First-principles data

| formula | space group | functional | result |
|---|---|---|---|
| C8H7N3O3S | P-1 | r²SCAN+rVV10 | Bader partial charge averaged over C sites 0.66 e; Bader partial charge averaged over H sites 0.08 e; Bader partial charge averaged over O sites -1.18 e; Bader partial charge averaged over N sites -0.93 e; Bader partial charge averaged over S sites 0.49 e |
| Mn3Co2RuAs3 | Amm2 | DFT-r2SCAN | Bader partial charge averaged over Mn sites 0.89 e; Bader partial charge averaged over Co sites -0.03 e; Bader partial charge averaged over Ru sites -0.37 e; Bader partial charge averaged over As sites -0.74 e |
| CsKGeTeS2 | C2/m | r²SCAN+rVV10 | Bader partial charge averaged over Cs sites 0.80 e; Bader partial charge averaged over K sites 0.82 e; Bader partial charge averaged over Ge sites 1.14 e; Bader partial charge averaged over Te sites -0.75 e; Bader partial charge averaged over S sites -1.00 e |
| Rb4NaTl3I8 | R-3m | r²SCAN+rVV10 | Bader partial charge averaged over Rb sites 0.82 e; Bader partial charge averaged over Na sites 0.88 e; Bader partial charge averaged over Tl sites 0.59 e; Bader partial charge averaged over I sites -0.74 e |
| Cu2VO3(PO4) | Cm | r²SCAN+U | Bader partial charge averaged over Cu sites 1.33 e; Bader partial charge averaged over V sites 2.33 e; Bader partial charge averaged over P sites 3.89 e; Bader partial charge averaged over O sites -1.27 e |
| MgNiP2O7 | P-1 | r²SCAN+U | Bader partial charge averaged over Mg sites 1.79 e; Bader partial charge averaged over Ni sites 1.43 e; Bader partial charge averaged over P sites 3.90 e; Bader partial charge averaged over O sites -1.57 e |
| Ir(SH)Se | P3m1 | r²SCAN+rVV10 | Bader partial charge averaged over Ir sites 0.42 e; Bader partial charge averaged over H sites 0.03 e; Bader partial charge averaged over Se sites -0.28 e; Bader partial charge averaged over S sites -0.18 e |
| La3AuZn | Cmcm | DFT-r2SCAN | Bader partial charge averaged over La sites 0.97 e; Bader partial charge averaged over Au sites -1.76 e; Bader partial charge averaged over Zn sites -1.15 e |
| K2Te2O5 | P21/c | DFT-r2SCAN | Bader partial charge averaged over K sites 0.86 e; Bader partial charge averaged over Te sites 2.28 e; Bader partial charge averaged over O sites -1.26 e |
| La8NiCu2 | C2/m | DFT-r2SCAN | Bader partial charge averaged over La sites 0.64 e; Bader partial charge averaged over Ni sites -1.78 e; Bader partial charge averaged over Cu sites -1.67 e |
| C6H16Cl2GeP2 | C2/c | r²SCAN+rVV10 | Bader partial charge averaged over Ge sites 0.74 e; Bader partial charge averaged over C sites -0.69 e; Bader partial charge averaged over P sites 1.80 e; Bader partial charge averaged over H sites 0.08 e; Bader partial charge averaged over Cl sites -0.72 e |
| Nb2W3Mo6 | C2/m | DFT-r2SCAN | Bader partial charge averaged over Nb sites 0.54 e; Bader partial charge averaged over W sites -0.32 e; Bader partial charge averaged over Mo sites -0.02 e |